First-principles data

Crystal & Space group & Case & Theory & Remark & Result \\
\hline
clean Si(001)-(2×1) with a subsurface Ge atom under the reaction site & - & reaction SiH3CH3(g) → SiH2CH3* + H* (dissociative adsorption) at the two atoms of one dimer (bare Si and bare Si), 2.36 nm² slab cell & transition-state theory on HSE06-D3(BJ)//r2SCAN+rVV10 & r2SCAN+rVV10 missed its lab check on barriers & log10 of the surface reaction rate constant in s⁻¹, starting from the adsorbed state, at 800 °C 10.6; log10 of the surface reaction rate constant in s⁻¹, starting from the adsorbed state, at 1000 °C 10.9 \\
Cu (copper) & Fm-3m & pulled along [111] under a steady isostatic pressure of 8 GPa, otherwise free to deform, stress and strain zeroed after pressurization & r²SCAN & past the first instability in r2SCAN & volume strain ε$_V$ in tension at ε = 27.5% 18.5 %; volume strain ε$_V$ in tension at ε = 30% 20.3 % \\
one Ni atom on free-standing monolayer 1H-MoSe2 with O in place of one Se of the upper face & - & - & RPBE on r2SCAN+rVV10 geometries & the same calculation in r2SCAN+rVV10 missed its lab check; the path crosses beside the opening & transition-state energy for penetration relative to the free atom -0.96 eV; transition-state energy for passing through the sheet, relative to an adatom on the pristine sheet 1.30 eV \\
wurtzite GaN co-doped with Zn (25% of cation sites) and Si (25% of cation sites) & - & relaxed lattice parameters and positions (zero stress), one Ga$_{24}$Zn$_{12}$Si$_{12}$N$_{48}$ SQS, no configurational averaging & HSE06 & not checked against measurements & thickness-mode electromechanical coupling coefficient kt² 1.6 % \\